Computed values

Calculations on an O atom (bonded to 1 In, 1 Ga and 2 Zn; 3.18 Å from the defect) at an O vacancy (charge +2; the missing O was bonded to 2 In and 2 Ga; nearest metals Ga at 2.2 Å, In at 2.3 Å, Ga at 2.3 Å, In at 2.7 Å and Zn at 3.0 Å) in InGaZnO₄ (amorphous) with DFT-r2SCAN (remark: such values missed their lab check; a learned potential made the glass; includes a lasting rearrangement of the glass) yield a ¹⁷O quadrupolar coupling constant C_Q of 3.09 MHz and a quadrupolar asymmetry parameter ηQ of 0.85.
With DFT-r2SCAN, we obtain for a defect pair of a Si monovacancy and a F substitutional on O (V_Si–F_O) in alpha-quartz SiO₂ [No. 154] (most stable geometry for each charge state) (remark: not checked against measurements) a transition level ε(+/0) measured from the VBM of 1.79 eV, a shift per unit pressure of the (+1/0) defect level measured from the valence band edge, ET − EV of 28 meV/GPa and a ∂(E_CBM − ε(+1/0))/∂P of 65 meV/GPa.